Calculated properties

## NH6AsO4 (I-42d)
LAK results
theoretical bandgap energy: 4.86 eV

## LaOs₂ (P6₃/mmc)
r²SCANh results
net spin moment: 0.11 μ_B/atom